{"compound": "SbSiTe3 (0001) surface", "space_group": "No. 148", "system": "atoms: as cut, against: water", "method": "r2SCAN+rVV10", "ionization potential (semilocal DFT) [eV]": 4.36, "E_vac − E_CBM (semilocal DFT) [eV]": 3.83}
{"compound": "pseudowollastonite-type SrGeO3 (11-1) surface", "method": "r2SCAN", "surface energy [J/m^2]": 0.76}